La3Pd7Si4 (C2/m, No. 12) by DFT (r2SCAN) => N_5d(E_F) of La in states/(eV·La atom) 0.55, N_4f(E_F) of La in states/(eV·La atom) 0.057, N_4d(E_F) of Pd in states/(eV·Pd atom) 0.23, N_3p(E_F) of Si in states/(eV·Si atom) 0.49
Ti2VCu (P4/mmm, No. 123) by DFT (r2SCAN) => N_3d(E_F) of Ti in states/(eV·Ti atom) 0.90, N_3d(E_F) of V in states/(eV·V atom) 0.46, N_3d(E_F) of Cu in states/(eV·Cu atom) 0.19
Na2MnNpTe4 (P2/m, No. 10) by r2SCAN+rVV10 => N_3d(E_F) of Mn in states/(eV·Mn atom) 0.22, N_6d(E_F) of Np in states/(eV·Np atom) 0.13, N_5f(E_F) of Np in states/(eV·Np atom) 0.72, N_5s(E_F) of Te in states/(eV·Te atom) 0.006, N_5p(E_F) of Te in states/(eV·Te atom) 0.42
Fe3PtAs8 (P2/m, No. 10) by DFT (r2SCAN) => N_3d(E_F) of Fe in states/(eV·Fe atom) 0.34, N_5d(E_F) of Pt in states/(eV·Pt atom) 0.10, N_4s(E_F) of As in states/(eV·As atom) 0.010, N_4p(E_F) of As in states/(eV·As atom) 0.11
Sc4Ir3Zn (R-3m) by DFT (r2SCAN) => N_3d(E_F) of Sc in states/(eV·Sc atom) 0.27, N_5d(E_F) of Ir in states/(eV·Ir atom) 0.16, N_3d(E_F) of Zn in states/(eV·Zn atom) 0.010
Ba3La3MgTe8 (R-3m, No. 166) by r2SCAN+rVV10 => N_5d(E_F) of Ba in states/(eV·Ba atom) 0.46, N_5d(E_F) of La in states/(eV·La atom) 0.72, N_4f(E_F) of La in states/(eV·La atom) 0.056, N_5s(E_F) of Te in states/(eV·Te atom) 0.001, N_5p(E_F) of Te in states/(eV·Te atom) 0.023
Au8Zn2Ge (Cm, No. 8) by DFT (r2SCAN) => N_5d(E_F) of Au in states/(eV·Au atom) 0.072, N_3d(E_F) of Zn in states/(eV·Zn atom) 0.005, N_4s(E_F) of Ge in states/(eV·Ge atom) 0.089, N_4p(E_F) of Ge in states/(eV·Ge atom) 0.47
TaReSi (Ima2, No. 46) by DFT (r2SCAN) => N_5d(E_F) of Ta in states/(eV·Ta atom) 0.37, N_5d(E_F) of Re in states/(eV·Re atom) 0.33, N_3p(E_F) of Si in states/(eV·Si atom) 0.044
VNi6Sn (P4/mmm, No. 123) by DFT (r2SCAN) => N_3d(E_F) of V in states/(eV·V atom) 1.19, N_3d(E_F) of Ni in states/(eV·Ni atom) 0.48, N_5s(E_F) of Sn in states/(eV·Sn atom) 0.010, N_5p(E_F) of Sn in states/(eV·Sn atom) 0.51
Hf4NiC2 (Cmcm, No. 63) by DFT (r2SCAN) => N_5d(E_F) of Hf in states/(eV·Hf atom) 0.47, N_3d(E_F) of Ni in states/(eV·Ni atom) 0.43, N_2p(E_F) of C in states/(eV·C atom) 0.087
Zr6FeAu2 (P-62m, No. 189) by DFT (r2SCAN) => N_4d(E_F) of Zr in states/(eV·Zr atom) 1.13, N_3d(E_F) of Fe in states/(eV·Fe atom) 0.76, N_5d(E_F) of Au in states/(eV·Au atom) 0.13
La4SnBiSe2 (P2/m, No. 10) by r2SCAN+rVV10 => N_5d(E_F) of La in states/(eV·La atom) 0.44, N_4f(E_F) of La in states/(eV·La atom) 0.078, N_5s(E_F) of Sn in states/(eV·Sn atom) 0.001, N_5p(E_F) of Sn in states/(eV·Sn atom) 0.16, N_6s(E_F) of Bi in states/(eV·Bi atom) 0.001, N_6p(E_F) of Bi in states/(eV·Bi atom) 0.085